Computed values

Formula  Symmetry  System  Method  Remark  Result
Hf₂Ge  I4/mcm  Ti_Hf center, 1 in every 16 substituted  HSE03  -  density of states within about 0.4 eV of the Fermi level 0.340 states/eV per atom
ordered Cd₀.₂Hg₀.₄Zn₀.₄Se  R3m  (11-20) face, 6.3 Å thick layer  HISS  doubtful: it includes the strain energy of another functional's geometry  surface energy 0.30 J/m2
Cd₂ZnS₂Te  Cm  (010) face, 6.2 Å thick layer  PBEsol  -  ionization potential 5.62 eV
Pd₃AuSb₈  R-3  (0001) face, 11.3 Å thick layer  optB88-vdW  -  density of states within about 0.2 eV of the Fermi level 0.468 states/eV per atom
CsCl-type PdCu  -  Mo_Pd center, 1 in every 16 substituted  r²SCAN  -  density of states within about 0.4 eV of the Fermi level 0.602 states/eV per atom; spin polarisation near the Fermi level 12.42 %
Pd2ZnIn2  -  (100) film, about 10 Å thick (on the ordered crystal's own axes), with Tl for the outermost In  r2SCAN-L  -  density of states within about 0.2 eV of the Fermi level 0.422 states/eV per atom
CoCu₅Sn₆  R-3  (11-20) face, 7.0 Å thick layer  BEEF-vdW  -  work function 4.38 eV
PtCoGe  P3m1  -  r²SCAN  doubtful: it relaxed to a cell whose proportions differ from the given one's by over 8%  density of states within about 0.4 eV of the Fermi level 0.489 states/eV per atom; spin polarisation near the Fermi level -35.45 %; largest spin moment on one atom 1.703 μB